Computed values

mBEEF run on GaSi₂Y₂ (#127), neutral antisite silicon on the gallium sublattice, 30-atom host supercell finished: electronic density of states near the Fermi level (within about 0.4 eV) = 0.357 states/eV per atom
HISS run on Pt₅SbSn (#123), antimony-site bismuth, site fraction 1/4 finished: electronic density of states near the Fermi level (within about 0.4 eV) = 0.293 states/eV per atom
DFT (LDA) run on TaAu2Cu (P4/mmm), neutral Au-on-Ta antisite, 32-atom cell finished: electronic density of states near the Fermi level (within about 0.4 eV) = 0.545 states/eV per atom
DFT-PBEsol run on V4MnIr5 (P4/mmm), Ta substituting for V (site 2 of 2), 12.5% Ta finished: electronic density of states near the Fermi level (within about 0.4 eV) = 1.083 states/eV per atom, degree of spin polarisation around E_F = 3.65 %
r²SCAN+rVV10 run on Co₂GeMn (#225), manganese-site zinc, site fraction 1/8 finished: electronic density of states near the Fermi level (within about 0.4 eV) = 0.454 states/eV per atom, degree of spin polarisation around E_F = 31.63 %, total spin moment m_s of the cell = 35.76 μB, highest spin magnetic moment among all atomic sites = 3.246 μB
r²SCAN+SOC run on Au₃Mg₂Sc₂Zn (#115) finished: electronic density of states near the Fermi level (within about 0.4 eV) = 0.455 states/eV per atom
DFT-r2SCAN run on δ-AuSn (#194), gold-site lithium, site fraction 1/16 (remark: doubtful) finished: electronic density of states near the Fermi level (within about 0.4 eV) = 0.308 states/eV per atom
TASK run on AlFeGa₄ (#140), aluminum-site cadmium, site fraction 1/4 finished: electronic density of states near the Fermi level (within about 0.4 eV) = 0.384 states/eV per atom, degree of spin polarisation around E_F = -31.26 %, total spin moment m_s of the cell = 6.952 μB, highest spin magnetic moment among all atomic sites = 2.098 μB
DFT-r2SCAN run on Al₂CoCu (#225), neutral antisite aluminum on the cobalt sublattice, 32-atom host supercell finished: electronic density of states near the Fermi level (within about 0.4 eV) = 0.414 states/eV per atom
DFT-PBEsol run on AlNTi₂ (#194), nitrogen-site phosphorus, site fraction 1/8 finished: electronic density of states near the Fermi level (within about 0.4 eV) = 0.453 states/eV per atom
DFT-HSE06 run on LaPd (#11) finished: electronic density of states near the Fermi level (within about 0.4 eV) = 0.621 states/eV per atom
GFN1-xTB (tight binding) run on NbS₄W (#187), neutral missing tungsten atom, 24-atom host supercell finished: electronic density of states near the Fermi level (within about 0.4 eV) = 0.742 states/eV per atom
DFT-HSE06 run on CoPtSi (#216), neutral antisite silicon on the platinum sublattice, 24-atom host supercell finished: electronic density of states near the Fermi level (within about 0.4 eV) = 0.225 states/eV per atom
DFT-PBEsol run on Hf2VC3 (I4/mmm), B substituting for C (next to 2 Hf and 4 V), 1 in 15 finished: electronic density of states near the Fermi level (within about 0.4 eV) = 0.345 states/eV per atom
DFT-HSE06 run on TiW4Si10 (I4/mmm), Cr substituting for W (site 1 of 2), 12.5% Cr finished: electronic density of states near the Fermi level (within about 0.4 eV) = 0.150 states/eV per atom
DFT-HSE06 run on Ge₅NbSi₃Ti₃ (#3), germanium-site bismuth (next to 4 Ge, 1 Nb, 5 Si and 4 Ti), site fraction 1/15 finished: electronic density of states near the Fermi level (within about 0.4 eV) = 0.245 states/eV per atom
SOGGA run on Ag10In3SnSb2 (Pm), neutral Sb vacancy (next to 5 Ag, 2 In and 2 Sn), 32-atom cell finished: electronic density of states near the Fermi level (within about 0.4 eV) = 0.345 states/eV per atom
DFT-r2SCAN run on Al₄C₄RhTi₇ (#12), two solute atoms near each other finished: electronic density of states near the Fermi level (within about 0.4 eV) = 0.400 states/eV per atom, pair interaction energy (negative = attractive) = -0.762 eV
DFT-r2SCAN run on CoCrNi₂ (#123) finished: electronic density of states near the Fermi level (within about 0.4 eV) = 1.108 states/eV per atom, degree of spin polarisation around E_F = 33.73 %, highest spin magnetic moment among all atomic sites = 2.213 μB
DFT-r2SCAN run on Mg₁₄SnY (#187), neutral missing magnesium atom (next to 10 Mg and 2 Sn), 32-atom host supercell finished: electronic density of states near the Fermi level (within about 0.4 eV) = 0.489 states/eV per atom
OFR2 run on VSi₂ (vanadium disilicide) (#139), neutral interstitial hydrogen, 27-atom host supercell finished: electronic density of states near the Fermi level (within about 0.4 eV) = 0.394 states/eV per atom
SOGGA11 run on Al₆Ru (#63) finished: electronic density of states near the Fermi level (within about 0.4 eV) = 0.276 states/eV per atom
DFT-HSE06 run on Bi₃Ge₄InTe₁₀ (#6) finished: electronic density of states near the Fermi level (within about 0.4 eV) = 0.177 states/eV per atom
N12 run on Zr2MoFe3 (R-3m), Y substituting for Zr, 1 in 12 finished: electronic density of states near the Fermi level (within about 0.4 eV) = 1.108 states/eV per atom, degree of spin polarisation around E_F = -0.28 %, total spin moment m_s of the cell = 0.113 μB, highest spin magnetic moment among all atomic sites = 1.599 μB
DFT-r2SCAN run on WC-type molybdenum monocarbide, molybdenum-site lead, site fraction 1/18 finished: electronic density of states near the Fermi level (within about 0.4 eV) = 0.259 states/eV per atom
optB88-vdW run on B₄CaV (#191), vanadium-site manganese, site fraction 1/4 (remark: doubtful: the average over energy may be far from the value at the Fermi level itself, and can even change the other way) finished: electronic density of states near the Fermi level (within about 0.4 eV) = 0.386 states/eV per atom
DFT-r2SCAN run on GdCu2O4 (I41/a), N substituting for O, 1 in 16 finished: electronic density of states near the Fermi level (within about 0.4 eV) = 0.227 states/eV per atom, degree of spin polarisation around E_F = 76.60 %, total spin moment m_s of the cell = 31 μB, highest spin magnetic moment among all atomic sites = 6.767 μB
DFT-PBEsol run on Sr2GdO4 (Pbam) finished: electronic density of states near the Fermi level (within about 0.4 eV) = 0.421 states/eV per atom, degree of spin polarisation around E_F = 93.73 %, highest spin magnetic moment among all atomic sites = 6.609 μB
r²SCAN+SOC run on RhPt4Al5 (P4/m), neutral Al vacancy (8-fold site), 30-atom cell finished: electronic density of states near the Fermi level (within about 0.4 eV) = 0.409 states/eV per atom
rVV10 run on 1T-TiSe2 (P-3m1), Y substituting for Ti, 1 in 9 finished: electronic density of states near the Fermi level (within about 0.4 eV) = 0.295 states/eV per atom
MS-B86bl run on AgAl₃Y₂Zn₄ (#115) (remark: doubtful) finished: electronic density of states near the Fermi level (within about 0.4 eV) = 0.375 states/eV per atom
DFT-PBEsol run on Ag₂F₇K₃ (#68), neutral missing fluorine atom (site 2 of 3), 24-atom host supercell finished: electronic density of states near the Fermi level (within about 0.4 eV) = 0.259 states/eV per atom